Simulation summary

HSE06 run on m-HfO2, Mg incorporated on the Hf sublattice paired with Si incorporated on the Hf sublattice, charge -1, spin 1/2, about C1 symmetry, nucleus: Hf with 7 O at 2.00 to 2.26 Å, 2.2 Å from the atom with the most spin (remark: this charge is never the stable one) finished: net spin on the atom (in its Voronoi cell) = -0.015 electrons, net s spin on the atom (in its PAW sphere) = -0.001 electrons, net p spin on the atom (in its PAW sphere) = -0.001 electrons, net d spin on the atom (in its PAW sphere) = -0.014 electrons